DFT results

According to DFT-HSE06, tetragonal AgZn2GaSe4 [I-42m, tetragonal] has a calculated band gap of 1.84 eV.

At the DFT-HSE06 level, trigonal ordered In6.5Ga1.5Sb11 [P3m1, trigonal] shows a calculated band gap of 0.00 eV.

At the DFT-r2SCAN level, monoclinic Hf2TeO7 [P21/c, monoclinic] shows a calculated band gap of 2.70 eV.

According to DD-r2SCANH with spin-orbit coupling, wolframite indium tantalate [P2/c, monoclinic] has a calculated band gap of 6.20 eV.